DFT results

Crystal; Case; Functional; Remark; log10 of the uptake selectivity for W(110) over Si₃N₄ (ratio of rates) at 250 °C; log10 of the uptake selectivity for W(110) over Si₃N₄ (ratio of rates) at 400 °C; log10 of the uptake selectivity for W(110) over Si₃N₄ (ratio of rates) at 550 °C
bare W(110) versus amorphous Si₃N₄ with 4.3 NH₂ and 4.3 NH per nm²; initial uptake of Si2Cl6 with no inhibitor, precursor pressure of 10 Pa; transition-state theory on rev-vdW-DF2//r²SCAN+rVV10 (no better than guessing on published processes); "this method missed its lab check on sticking probabilities; first steps on ideal surfaces, not a film's selectivity; one patch of a glass that a learned potential made; the slab has a lower form; this approach missed its lab check on selectivity"; 2.0; 2.1; 2.1